We ran optB88-vdW//rev-vdW-DF2 on the reaction Ir(EtCp)(cod)* → Ir(cod)* + (EtCp)* on Ir(111) precovered with 3.7 CO per nm² (1.61 nm² cell, cod: 1,5-cyclooctadiene) (remark: the same calculation in rev-vdW-DF2 missed its lab check on clean surfaces' barriers; the barrier may be too high, as the path starts above the reactants' lowest state; any barrier to entering the layer is left out; DFT didn't follow the whole path) and found that its transition-state energy referenced to the vapor-phase reactant is -0.49 eV.

We ran r²SCAN+rVV10//rev-vdW-DF2 on the reaction Ru(Me-amd)2(CO)2* → Ru(Me-amd)2(CO)* + CO* on Al-terminated RuAl(100) precovered with 22.3 Ru per nm² (1.61 nm² cell, Me-amd: N,N'-dimethylacetamidinate) (remark: the same calculation in rev-vdW-DF2 missed its lab check on clean surfaces' barriers; may include the slab's own magnetism; the program warned about an electronic state; the search may have missed a lower arrangement of the layer) and found that its transition-state energy referenced to the vapor-phase reactant is -6.69 eV.

We ran RPBE//rev-vdW-DF2 on HCOOH* dissociation to HCOO* + H* on (CH3)3CN/Mo(110) with 2.9 (CH3)3CN species/nm² (A = 1.75 nm²) (remark: any barrier to entering the layer is left out) and found that its transition-state energy referenced to the vapor-phase reactant is 0.54 eV.

We ran RPBE//rev-vdW-DF2 on the Si2Cl6* → 2 SiCl3* reaction on the silicon-terminated (111) surface of the C54 polymorph of TiSi2 carrying 1.7 C6H6 nm⁻² (A = 1.82 nm²) (remark: only an estimate, as no saddle converged) and found that its transition-state energy referenced to the vapor-phase reactant is 1.72 eV.

We ran r²SCAN+rVV10//rev-vdW-DF2 on the reaction Ru(dmpd)2* → Ru(dmpd)* + dmpd* on Ru(0001) precovered with 5.0 O per nm² (1.59 nm² cell, dmpd: 2,4-dimethylpentadienyl) (remark: the same calculation in rev-vdW-DF2 missed its lab check on clean surfaces' barriers; any barrier to entering the layer is left out; DFT didn't follow the whole path) and found that its transition-state energy referenced to the vapor-phase reactant is -1.15 eV.

We ran RPBE//rev-vdW-DF2 on N2H4* dissociation to NH2NH* and H* on the Rh(111) surface with 1.9 preadsorbed EtCp ligands per nm² (A = 1.57 nm²) (remark: any barrier to entering the layer is left out) and found that its transition-state energy referenced to the vapor-phase reactant is 0.52 eV.

We ran rev-vdW-DF2 on the reaction Si3H8* → SiH3SiH2* + SiH3* on Si-terminated tetragonal MoSi2(112) precovered with 5.6 I per nm² (1.24 nm² cell) (remark: this method missed its lab check on clean surfaces' barriers; the barrier may be far too high, as the path may not begin at the reactant's lowest pose; the surface itself rearranges; the layer rearranges into a higher form than its reference, and a lower one may exist; the search may have missed a lower arrangement of the layer; only an estimate, as no saddle converged) and found that its transition-state energy referenced to the vapor-phase reactant is 2.09 eV and its transition-state energy relative to that on the clean surface, both referenced to the gas phase is 2.11 eV.

We ran optB88-vdW//rev-vdW-DF2 on the reaction Co(Me-amd)2* → Co(CH3NC(CH2)NCH3)(Me-amd)* + H* on Si-terminated CoSi2(111) precovered with 8.1 Cl per nm² (1.49 nm² cell, Me-amd: N,N'-dimethylacetamidinate) (remark: the same calculation in rev-vdW-DF2 missed its lab check on clean surfaces' barriers; the surface itself rearranges) and found that its transition-state energy referenced to the vapor-phase reactant is 0.43 eV.

We ran RPBE//rev-vdW-DF2 on the reaction Co(acac)2* → Co(CH3C(O)CHC(CH2)O)(acac)* + H* on Co/Si-terminated CoSi(100) precovered with 6.4 Cl per nm² (1.56 nm² cell, acac: acetylacetonate) (remark: any barrier to entering the layer is left out) and found that its transition-state energy referenced to the vapor-phase reactant is 2.84 eV.

We ran RPBE//rev-vdW-DF2 on the decomposition of surface-bound MoF6 to surface-bound MoF5 and F on Si-terminated Mo3Si(110) bearing an F precoverage of 14.8 per nm² (A = 1.35 nm²) (remark: the layer has a lower arrangement that the search missed; the saddle has no imaginary mode on a rigid slab; the surface itself rearranges; the layer rearranges into a higher form than its reference, and a lower one may exist; may include a further rebuilding of the surface; any barrier to entering the layer is left out) and found that its transition-state energy referenced to the vapor-phase reactant is 1.14 eV.

When the reaction Ni(tmeda)Cl2* → NiCl2* + tmeda* on Al/Ni-terminated NiAl(110) precovered with 7.3 CH3 per nm² (1.64 nm² cell, tmeda: tetramethylethylenediamine) is calculated with RPBE//rev-vdW-DF2 (remark: any barrier to entering the layer is left out; DFT didn't follow the whole path; may be bound too weakly, as this method favours another spin), the transition-state energy referenced to the vapor-phase reactant is 1.81 eV.

We ran r²SCAN+rVV10//rev-vdW-DF2 on SiBr3CH3* → SiBr2CH3* + Br* on the Si-terminated Mo5Si3(110) surface (remark: the same calculation in rev-vdW-DF2 missed its lab check; DFT didn't follow the whole path) and found that its transition-state energy referenced to the vapor-phase reactant is -0.03 eV.

We ran optB88-vdW//rev-vdW-DF2 on bond scission in Si3H8* to give SiH3SiH2* and SiH3* on Si-terminated NbSi2(10-12) with a pre-existing Br adlayer of 6.5 atoms per nm² (A = 1.53 nm²) (remark: the same calculation in rev-vdW-DF2 missed its lab check on clean surfaces' barriers; the surface itself rearranges; the layer rearranges into a higher form than its reference, and a lower one may exist; only an estimate, as no saddle converged) and found that its transition-state energy referenced to the vapor-phase reactant is 1.95 eV.